Computed values

According to PBEsol, a neutral Pt interstitial in PtGe2 (space group Pnnm) (24-atom cell) has a D(E) averaged from about 0.4 eV below to about 0.4 eV above E<sub>F</sub> of 0.324 states/eV per atom.